Simulation summary

| compound | symmetry | case | method | remark | pairing energy for Mg_B^{0} + Mg_B^{0} → (Mg_B–Mg_B)^{0} (energy released on pairing) [eV] | pairing energy for Mg_B^{-} + Mg_B^{-} → (Mg_B–Mg_B)^{2-} (energy released on pairing) [eV] |
|---|---|---|---|---|---|---|
| h-BN | P63/mmc, #194 | Mg_B–Mg_B complex | r2SCAN | Mg_B–Mg_B can rearrange into a lower defect | 2.39 | 0.53 |